When AlF5Tl2 [I4mm] is calculated with rev-vdW-DF2, the calculated band-gap energy is 4.36 eV.
When the (0001) surface of V2WMo2 [R-3m] (4.4 Å film) is calculated with r²SCAN, the mean distance to the closest neighbouring atom is 2.339 Å, the geometric slab thickness excluding atomic radii is 3.051 Å and the closest atom–atom distance is 2.269 Å.